Simulation summary

Calculations on C12H8Br2N4Ni [Pnnm] with r2SCAN+rVV10 yield an electron mass (along c) of 1.5 m_e and an electron mass (along a) of 6.5 m_e.
Calculations on In2 Na1 Pa1 Se4 [No. 10] with r2SCAN+rVV10 yield an electron mass (at 2° from [101]) of 2.4 m_e, an electron mass (along b) of 4.0 m_e and an electron mass (at 9° from [10−1]) of 19 m_e.
Calculations on CeAl2PuO6 [C2] with r2SCAN+U yield an electron mass (along b) of 5.3 m_e, an electron mass (at 4° from c) of 6.0 m_e and an electron mass (at 4° from the normal to the bc plane) of 8.2 m_e.
With r2SCAN+U, we obtain for Cr1 F6 Fe1 Rb2 [No. 139] an electron mass (in the ab plane) of 2.4 m_e and an electron mass (along c) of 43 m_e.
With DFT (r2SCAN), we obtain for Cu2 O7 Sr2 Y2 [No. 46] an electron mass (along c) of 0.71 m_e and an electron mass (along b) of 0.71 m_e.
Calculations on Al4 F9 K3 O8 P2 [No. 11] with DFT (r2SCAN) yield an electron mass (at 15° from a) of 0.53 m_e and an electron mass (across that direction) of 0.54 m_e.
With r2SCAN+rVV10, we obtain for Ge1 Rb1 Se3 V1 [No. 11] an electron mass (along b) of 3.0 m_e, an electron mass (at 16° from c) of 5.8 m_e and an electron mass (at 16° from the normal to the bc plane) of 13 m_e.
Calculations on F5 Ge1 V1 [No. 15] with r2SCAN+U yield an electron mass (along c) of 2.5 m_e.